Computed values

## AlCo<sub>2</sub> (space group P6<sub>3</sub>/mmc, hexagonal), lattice parameters set to Pd<sub>2</sub>Al values
DFT-LDA results
DOS within ~0.2 eV of E<sub>F</sub>: 2.132 states/eV per atom
near-E<sub>F</sub> spin polarization: -75.63 %
max. atomic spin moment m<sub>s</sub>: 1.470 μ_B

## SnGePb4 (space group P-3m1)
r²SCAN results
crystallographic density D<sub>x</sub>: 7.568 g/cm³
avg. NN distance r<sub>NN</sub>: 2.859 Å
unit-cell edge length a: 4.675 Å
cell parameter along the c axis: 23.65 Å
mean bond length between the Pb site and its 4 nearest neighbours: 2.943 Å